Crystal & Symmetry & Theory & Remark & Result & expt. \\
\hline
PrAuTe2 & Pbcm & HSE06 & 4f levels left out & computed min. direct gap 1.18 eV; computed band gap in the presence of spin-orbit coupling 0.95 eV & - \\
SrCu₂O₂ & I4₁/amd, #141 & HSE06 & - & computed min. direct gap 3.23 eV; computed band gap in the presence of spin-orbit coupling 3.17 eV; calculated density 5.54 g/cm³; energy above the convex hull of competing phases -8 meV/atom & band gap 3.2 eV (p-type), band gap 3.3 eV (tetragonal, direct), density 5.51 g/cm³ (single crystal, direct density measurement) \\